DFT results

r2SCAN+rVV10 gives the Rb₆Au₂Se(114) surface (Immm, #71) a surface energy γ of 0.26 J/m². DFT-r2SCAN gives TiVH₄ (R3̄m, #166) a B_0 of 130 GPa.